Relaxed structures from a DFT study of a free-standing (001) film of 6 cation layers cut from β (C2/m) Ga2O3; indexed on a 12.2 × 3.0 × 5.8 Å cell, 2×1 cell, with 2 × (O replaced by NH) on each face per 37 Å² cell

They can include metastable forms, forms that only their symmetry keeps from distorting, and reference structures, such as a clean host or a free molecule. Many lattices were held, and may come from another functional. Learned potentials proposed many of the starting structures, and made any amorphous part.

A film (24 Ga, 4 H, 4 N and 32 O atoms), relaxed in r2SCAN+rVV10:
64
Lattice="6.0842 0 0 1.521 6.1232 0 0 0 31.8" pbc="T T F"
H 3.908 3.135 7.01
H 5.552 3.1 7.227
N 4.647 2.972 7.696
O 1.489 2.986 7.774
N 3.031 0.047 8.192
O 0.025 0.028 8.406
Ga 4.537 1.098 8.486
Ga 1.574 1.196 8.454
Ga 4.563 4.484 9.037
Ga 1.527 4.285 9.073
O 4.58 1.921 10.142
O 1.52 1.951 10.154
O 3.055 4.288 10.258
O 6.08 4.313 10.253
Ga 3.053 2.145 11.284
Ga 6.086 2.142 11.294
O 3.044 0.232 11.65
O 6.092 0.231 11.656
Ga 3.046 5.371 11.871
Ga 6.089 5.379 11.871
O 1.525 2.771 12.443
O 4.565 2.757 12.445
O 3.045 4.974 13.666
O 6.085 4.98 13.668
Ga 1.522 2.228 14.202
Ga 4.562 2.222 14.214
O 6.087 1.202 14.448
O 3.04 1.2 14.452
Ga 1.522 5.409 14.802
Ga 4.564 5.408 14.802
O 1.521 3.523 15.545
O 4.564 3.527 15.548
O 3.04 5.596 16.179
O 6.085 5.604 16.193
Ga 3.04 3.725 16.947
Ga 6.085 3.709 16.917
O 3.056 1.808 17.257
O 6.07 1.79 17.255
Ga 1.524 0.806 17.476
Ga 4.559 0.772 17.54
O 1.501 4.11 18.076
O 4.581 4.151 18.071
O 1.561 0.255 19.225
O 4.514 0.272 19.335
Ga 1.485 3.668 19.878
Ga 4.619 3.746 19.862
O 3.073 2.769 20.035
O 6.062 2.608 20.071
Ga 2.978 0.942 20.349
Ga 6.108 0.653 20.441
O 1.588 4.967 21.181
O 1.515 1.064 21.573
O 4.665 4.372 21.658
O 4.367 1.019 21.787
Ga 4.597 2.679 22.724
Ga 5.433 5.646 22.904
Ga 2.321 4.836 22.966
Ga 1.515 1.671 23.328
O 2.852 3.04 23.316
N 3.728 6.001 23.792
N 5.99 2.407 23.892
O 6.869 5.217 23.872
H 6.217 3.29 24.355
H 3.772 5.796 24.79

A film (24 Ga, 4 H, 4 N and 32 O atoms), relaxed in r2SCAN+rVV10:
64
Lattice="6.0842 0 0 1.521 6.1232 0 0 0 31.8" pbc="T T F"
H 5.253 3.133 7.003
H 3.593 3.086 7.194
N 4.496 2.955 7.665
O 1.58 2.912 7.832
N 1.531 6.115 8.225
Ga 1.471 1.14 8.5
Ga 4.598 1.051 8.501
O 4.554 6.104 8.455
Ga 1.531 4.371 8.968
Ga 4.555 4.247 9.181
O 4.547 2.03 10.096
O 1.521 1.835 10.213
O 3.017 4.277 10.3
O 6.107 4.254 10.283
Ga 6.08 2.145 11.299
Ga 3.033 2.153 11.307
O 3.071 0.225 11.65
O 6.049 0.239 11.669
Ga 6.086 5.334 11.894
Ga 3.034 5.422 11.862
O 4.562 2.74 12.447
O 1.512 2.773 12.463
O 3.039 4.993 13.657
O 6.08 4.958 13.69
Ga 1.516 2.223 14.218
Ga 4.559 2.217 14.222
O 3.037 1.197 14.458
O 6.081 1.198 14.464
Ga 1.522 5.405 14.809
Ga 4.556 5.404 14.809
O 1.522 3.52 15.556
O 4.556 3.524 15.554
O 3.038 5.594 16.186
O 6.082 5.6 16.202
Ga 6.083 3.709 16.925
Ga 3.038 3.722 16.956
O 3.054 1.805 17.265
O 6.068 1.789 17.263
Ga 1.522 0.804 17.484
Ga 4.558 0.77 17.547
O 1.5 4.11 18.084
O 4.579 4.15 18.079
O 1.559 0.253 19.232
O 4.512 0.271 19.342
Ga 1.483 3.668 19.886
Ga 4.617 3.746 19.869
O 3.071 2.769 20.043
O 6.06 2.607 20.079
Ga 6.107 0.653 20.448
Ga 2.976 0.941 20.355
O 1.586 4.966 21.188
O 1.513 1.064 21.58
O 4.663 4.372 21.665
O 4.365 1.019 21.794
Ga 4.595 2.679 22.731
Ga 5.431 5.646 22.911
Ga 2.319 4.836 22.973
Ga 1.513 1.671 23.335
O 2.85 3.04 23.324
N 3.726 6.001 23.799
N 5.988 2.407 23.898
O 6.866 5.217 23.879
H 6.216 3.289 24.361
H 3.771 5.796 24.797

A film (24 Ga, 4 H, 4 N and 32 O atoms), relaxed in r2SCAN+rVV10:
64
Lattice="6.0842 0 0 1.521 6.1232 0 0 0 31.3" pbc="T T F"
H 6.305 3.129 6.979
H 6.617 4.73 7.199
O 5.969 0.615 7.741
O 3.588 2.979 7.702
N 6.464 3.843 7.688
O 4.581 6.063 8.123
Ga 4.332 1.289 8.199
Ga 1.986 3.458 8.69
Ga 1.315 0.274 8.817
Ga 4.776 4.194 8.86
O 1.6 1.932 9.747
N 3.002 4.674 9.768
O 4.531 2.05 9.899
O 6.035 4.154 10.37
Ga 6.055 2.327 11.095
Ga 3.076 2.073 11.176
O 6.089 0.382 11.406
O 3.02 0.244 11.463
Ga 2.99 5.346 11.589
Ga 6.114 5.451 11.669
O 1.562 2.708 12.203
O 4.52 2.715 12.291
O 3.019 4.991 13.411
O 6.097 4.995 13.453
Ga 1.522 2.201 13.994
Ga 4.556 2.183 14.043
O 3.03 1.173 14.268
O 6.09 1.191 14.257
Ga 1.524 5.395 14.588
Ga 4.551 5.378 14.562
O 1.522 3.513 15.324
O 4.554 3.521 15.328
O 3.033 5.586 15.975
O 6.086 5.579 15.972
Ga 3.031 3.704 16.712
Ga 6.089 3.722 16.738
O 3.029 1.785 17.042
O 6.088 1.804 17.03
Ga 1.511 0.775 17.304
Ga 4.563 0.794 17.256
O 4.543 4.104 17.847
O 1.536 4.107 17.889
O 4.6 0.263 19.009
O 1.473 0.27 19.096
Ga 4.526 3.649 19.631
Ga 1.565 3.752 19.712
O 6.099 2.731 19.838
O 3.031 2.594 19.895
Ga 6.044 0.901 20.126
Ga 3.065 0.65 20.203
O 4.605 4.947 20.928
O 4.587 0.924 21.404
N 1.555 4.431 21.531
O 1.436 1.048 21.554
Ga 5.865 4.915 22.436
Ga 1.72 2.708 22.483
Ga 2.57 5.648 22.614
Ga 4.788 1.693 23.102
O 6.06 3.042 23.175
O 5.533 0.003 23.6
O 3.15 2.365 23.559
N 4.179 5.262 23.611
H 4.029 4.375 24.1
H 4.339 5.976 24.321

A film (24 Ga, 4 H, 4 N and 32 O atoms), relaxed in r2SCAN+rVV10:
64
Lattice="6.0842 0 0 1.521 6.1232 0 0 0 31.6" pbc="T T F"
H 6.346 3.134 7
H 6.66 4.735 7.226
O 3.632 2.979 7.725
N 6.507 3.846 7.712
O 6.01 0.613 7.766
O 4.622 6.064 8.142
Ga 4.374 1.289 8.221
Ga 2.03 3.457 8.711
Ga 1.357 0.274 8.841
Ga 4.819 4.196 8.884
O 1.643 1.932 9.767
N 3.045 4.674 9.791
O 4.574 2.051 9.922
O 6.075 4.155 10.396
Ga 6.097 2.328 11.118
Ga 3.122 2.074 11.197
O 6.132 0.383 11.428
O 3.063 0.246 11.485
Ga 3.033 5.345 11.611
Ga 6.157 5.453 11.693
O 1.608 2.715 12.218
O 4.565 2.708 12.322
O 3.064 4.99 13.432
O 6.141 5.001 13.48
Ga 1.569 2.208 14.005
Ga 4.601 2.178 14.078
O 3.07 1.176 14.292
O 6.14 1.194 14.28
Ga 1.569 5.398 14.613
Ga 4.595 5.383 14.585
O 1.567 3.51 15.34
O 4.603 3.525 15.359
O 3.084 5.58 15.984
O 6.132 5.592 16.008
Ga 6.131 3.707 16.726
Ga 3.086 3.718 16.761
O 3.105 1.801 17.068
O 6.115 1.785 17.062
Ga 1.571 0.798 17.276
Ga 4.607 0.76 17.351
O 1.548 4.099 17.884
O 4.628 4.145 17.883
O 1.606 0.251 19.028
O 4.56 0.263 19.145
Ga 1.531 3.661 19.688
Ga 4.666 3.741 19.673
O 3.119 2.763 19.846
O 6.108 2.602 19.881
Ga 6.155 0.647 20.248
Ga 3.024 0.936 20.155
O 1.635 4.961 20.99
O 1.561 1.058 21.38
O 4.711 4.367 21.468
O 4.413 1.013 21.596
Ga 4.642 2.673 22.533
Ga 5.479 5.642 22.714
Ga 2.365 4.831 22.776
Ga 1.56 1.666 23.136
O 2.897 3.035 23.127
N 3.773 5.996 23.601
N 6.035 2.4 23.701
O 6.913 5.212 23.683
H 6.262 3.282 24.165
H 3.817 5.793 24.6
